Calculated properties

| Crystal | Symmetry | Theory | Bulk modulus B_0 [GPa] |
|---|---|---|---|
| Cd2ScLaLi2Sb4 | P-3m1 | DFT-PBEsol | 51 |